Task: estimate the rev-vdW-DF2 result for dissociation of adsorbed AlCl2F into AlClF* and Cl* on Al-terminated NiAl(100) (remark: this method puts whole depositions too far uphill).
Answer: ΔE$_{r}$ (each adsorbed species calculated separately) -0.02 eV

Task: estimate the rev-vdW-DF2 on r²SCAN+rVV10 geometries result for the reaction W-O + HBr → W-Br + H-O of one molecule with one W-O bond in amorphous WO$_{3}$ network (at one 1.7 Å bond picked for a low transition state, with the attacked W bonded to 4 O, and the leaving O to 1 W) (remark: the same calculation in r2SCAN+rVV10 missed its lab check on reaction energies; a learned potential made the glass; other bonds change too; its cells are open ones, with large voids; the search is unsure in glasses with a metal; the molecule splits at another bond first; the attacked bond doesn't fully break).
Answer: Δ$_{r}$E relative to the infinitely separated molecule and glass, negative if exoergic -1.12 eV

Task: estimate the r²SCAN+rVV10//rev-vdW-DF2 result for the reaction of Co(tmeda)Cl2* with AlCl3* to form Co(tmeda)Cl* and AlCl4* on Al/Co-terminated CoAl(110) (tmeda: tetramethylethylenediamine) (remark: this method puts whole depositions too far uphill; the energy of spin polarization is rev-vdW-DF2's; a bond is so stretched that an adsorbate may be little more than its pieces; the slab's lower magnetic state isn't used).
Answer: ΔE$_{r}$ (each adsorbed species calculated separately) -1.26 eV

Task: estimate the HSE06-D3(BJ)//r²SCAN+rVV10 with a ωB97M-V cluster correction result for the etch step (*Si)(*SiH)SiBr2 → the surface without it + SiBr2(g) (SiBr2 leaving; once the site has reacted with 1 HBr) on Si(110), with one H on each top Si atom (1.25 nm² cell) (remark: r2SCAN+rVV10 missed its lab check on desorption).
Answer: reaction energy ΔE with the products at infinite separation 1.21 eV and desorption energy E$_{des}$ of the volatile product 0.45 eV

Q: What does rev-vdW-DF2 give for the surface reaction N$_{2}$H$_{4}$(ads) → 2 NH$_{2}$(ads) on Rh(211) with 1.7 preadsorbed Cp ligands per nm² (1.78 nm² cell) (remark: not checked against measurements; the search may have missed a lower arrangement of the layer)?
A: The ΔE$_{r}$ (each adsorbed species calculated separately) is -2.24 eV.

Task: estimate the rev-vdW-DF2 result for MoO$_{2}$(ads) → MoO(ads) + O(ads) on Mo(110) at a C precoverage of 7.1 nm⁻² (1.12 nm² cell) (remark: this method puts whole depositions too far uphill; the surface itself rearranges; the layer rearranges into a higher form than its reference, and a lower one may exist; the layer rearranges into a lower form than its reference; the layer has a lower arrangement that the search missed; the search may have missed a lower arrangement of the layer; may include a further rebuilding of the surface).
Answer: ΔE$_{r}$ (each adsorbed species calculated separately) -0.92 eV

Q: What does RPBE//rev-vdW-DF2 give for the reaction CN* → C* + N* on Sc/Si-terminated ScSi(010) (axes c < a < b) (remark: not checked against measurements)?
A: The ΔE$_{r}$ (each adsorbed species calculated separately) is 1.39 eV.

Task: estimate the r²SCAN+rVV10 result for the reaction Si-O + NH3 → Si-NH2 + H-O of one molecule with one Si-O bond in amorphous La2Si2O7 (at one 1.64 Å bond picked for a low product, with the attacked Si bonded to 4 O, and the leaving O to 1 Si and 2 La at angles of 86° and 165° to the bond) (remark: this method missed its lab check on reaction energies; a learned potential made the glass; other bonds change too; the search is unsure in glasses with a metal).
Answer: Δ$_{r}$E relative to the infinitely separated molecule and glass, negative if exoergic -0.31 eV

Task: estimate the RPBE//r²SCAN+rVV10 result for the etch step *Zr + *NH2 + HCl(g) → *Zr-Cl + NH3(g) (HCl turning NH2 into NH3; once the site has reacted with 2 HCl) on adsorbate-free ZrN(100) (1.36 nm² cell) (remark: not checked against measurements; other bonds change too).
Answer: ΔE$_{rxn}$ (separated reactants → separated products, most favourable site found) -1.25 eV

Task: estimate the rev-vdW-DF2 result for the reaction Al(acac)I2* → AlI2* + acac* on Al/Cu-terminated η2-CuAl(001) (axes b < c < a) (acac: acetylacetonate) (remark: this method puts whole depositions too far uphill).
Answer: ΔE$_{r}$ (each adsorbed species calculated separately) 0.49 eV

Q: What does PBE0-D3(BJ) on r²SCAN+rVV10 geometries give for the reaction Al-O + HCl → Al-Cl + H-O of one molecule with one Al-O bond in amorphous HfAl$_{2}$O$_{5}$ network (at one 1.8 Å bond picked for a low transition state and for a low product, with the attacked Al bonded to 4 O, and the leaving O to 3 Al at angles of 120° and 131° to the bond) (remark: the same calculation in r2SCAN+rVV10 missed its lab check on reaction energies; a learned potential made the glass; other bonds change too; the search is unsure in glasses with a metal; the molecule falls apart with no barrier; includes a lasting rearrangement of the glass)?
A: The Δ$_{r}$E relative to the infinitely separated molecule and glass, negative if exoergic is -0.59 eV.

Task: estimate the r²SCAN+rVV10 result for the reaction P=O + H2 → P(H)-OH of one molecule with one P=O bond in borophosphosilicate glass with three B and two P to 14 Si (modelled as Si28B6P4O75) (at one 1.45 Å bond picked as typical, with the attacked P bonded to O at 1.45, O at 1.56, O at 1.56 and O at 1.58 Å, and the double bond's O to 1 P) (remark: this method missed its lab check on reaction energies; the glass is a bond-switching model).
Answer: Δ$_{r}$E relative to the infinitely separated molecule and glass, negative if exoergic 0.72 eV